a-In–Ga–Zn–O with cation ratio In:Ga:Zn = 1:2:1, In atom (neighbours O at 2.08, 2.15, 2.19, 2.42 and 2.61 Å; H at 1.75 Å; nearest metal Ga at 2.99 Å; 1.75 Å from the defect) at interstitial H (charge -1; as H on metal; nearest metals In at 1.7 Å, Ga at 1.8 Å, Ga at 2.5 Å, Zn at 3.1 Å and Ga at 3.4 Å) / HSE06 ΔSCF on r2SCAN geometries (remark: not checked against measurements; a learned potential made the glass; usually not the lowest form at this charge; includes a lasting rearrangement of the glass; without the cell's charged background, about 0.2 eV higher per unit of positive charge) / core-level In 3d binding-energy shift (relative to its element's mean in the defect-free film) 0.41 eV
dangling bond of As3≡Ga• type near the In0.5Ga0.5As(110)/Al2O3 interface, 1.2 Å into the In0.5Ga0.5As from interface 1, the upper (110) face of In0.5Ga0.5As against Al2O3, total charge 0, reaction: Ga-H + H′2 → Ga-H′ + HH′ / r2SCAN+rVV10 + transition-state theory with a kT/h prefactor (remark: one path at one site in one model; not checked against measurements) / log10 of the zero-point-corrected forward rate per second (at 125 °C) 3.4 / log10 of the zero-point-corrected forward rate per second (at 400 °C) 7.5 / log10 of the zero-point-corrected reverse rate per second (at 125 °C) -3.0 / log10 of the zero-point-corrected reverse rate per second (at 400 °C) 3.8
amorphous In-Zn oxide (In:Zn = 1:2), Zn atom (bonded to 5 O; 3.69 Å from the defect) at an O vacancy with one H 2.6 Å away (charge -1; as H on metal; the missing O was bonded to 2 In and 1 Zn; the metals nearest to the vacant site are Zn at 1.7 Å, In at 1.7 Å, In at 1.9 Å, In at 3.2 Å and Zn at 3.7 Å) / DFT (r2SCAN) (remark: such values missed their lab check; a learned potential made the glass; metals trap two of the electrons, and in HSE06 such forms are almost never as stable as charge +1; the sign means little, as η is near 1) / quadrupole coupling C_Q of ⁶⁷Zn 24.5 MHz / field-gradient asymmetry η 0.91
Ni(CH2CHCH2)2 on Ni/Si-terminated NiSi(111) with 5.2 preadsorbed Cl atoms/nm², A = 1.16 nm² / rev-vdW-DF2 (remark: the layer rearranges into a higher form than its reference, and a lower one may exist; the search may have missed a lower arrangement of the layer) / shortest bond from adsorbate Ni to surface Si 2.23 Å / shortest bond from adsorbate C to surface Si 1.94 Å / shortest bond from adsorbate C to surface Ni 2.24 Å / longest Ni-C bond length within the adsorbate 2.27 Å / longest C-C bond length within the adsorbate 1.49 Å
Si, interstitial Cl complexed with As at a substitutional site, total magnetization (μB): 1 for q = +1, 0 for q = 0, metastable minimum for q = +1 / DFT (r2SCAN) (remark: it has rearranged away from the named sites; one charge is never the lowest (negative U); one charge would lose its carrier to a band; such barriers missed their lab check, and real ones can be far lower) / classical capture barrier from the configuration-coordinate curves (hole capture at charge 0) 0.08 eV
isolated HF molecule on unsupported graphene perforated by a one-ring, six-atom pore / HSE06-D3(BJ) on r2SCAN+rVV10 geometries (remark: r2SCAN+rVV10 missed its lab check on the few such cases measured; one such state, which may not be the lowest) / energy relative to the free gas (dissociated and chemisorbed) -4.21 eV
AlAs (space group F-43m) doped with 6.8×10²⁰ cm⁻³ Si occupying 3.12% of the As sublattice, neutral dopants arranged periodically, fixed undoped r2SCAN cell, without spin-orbit interaction / DFT (r2SCAN) (remark: not checked against measurements) / Fermi level below the valence band edge (undoped host with as many holes in rigid bands) 0.144 eV / density of states at the Fermi level (undoped host with as many holes in rigid bands) 7e+21 per eV per cm³
SiGe (F-43m) with Zn on 3.12% of the Ge sites (7.3×10²⁰ cm⁻³), ordered alloy, periodic array of neutral dopants, at the undoped r2SCAN lattice, no spin-orbit coupling / DFT (r2SCAN) (remark: not checked against measurements) / Fermi level below the valence band edge (undoped host with as many holes in jellium) 0.447 eV